formula  space group  case  method  result
Cu3NiRh  Imm2, #44  -  SevenNet-l3i5 (machine-learned potential)  modulus of rigidity (Hill average) 49.93 GPa; isotropic Young's modulus in the Voigt–Reuss–Hill (VRH) scheme 135.9 GPa; ν_VRH 0.361; aggregate compressional wave velocity V_P 4.911 km s⁻¹; transverse sound velocity v_t of the polycrystalline aggregate 2.289 km s⁻¹; θ_D from the mean sound velocity 332.6 K
Ge6Se5Te  C2/m, #12  external pressure of 8 GPa  MS2  atomic volume 20 Å^3/atom
VSSe  Cm  -  HSE06+D3(BJ)  maximum spin magnetic moment on a single atom 1.202 Bohr magnetons
AlTaSe4  P2/m  -  r2SCAN+D3(BJ)  ΔH_f -0.8 eV/atom
kotulskite (PdTe)  -  -  PBEsol+DMFT  largest screened d-shell local moment in the paramagnetic phase 0.031 Bohr magnetons; largest instantaneous d-electron local moment 0.747 Bohr magnetons; mass enhancement m*/m 1.031
AgCuSe2  P2_1/c, #14  -  HSE  calculated bandgap energy 0.0 eV
Co3Ni  I4/mmm, #139  -  PBEsol+DMFT  largest screened d-shell local moment in the paramagnetic phase 0.863 Bohr magnetons; largest instantaneous d-electron local moment 1.629 Bohr magnetons; mass enhancement m*/m 2.341
CdZn4O5  I4/mmm  +2% biaxial strain in the (001) plane  MACE-MPA-0 (machine-learned potential)  atomic volume 11 Å^3/atom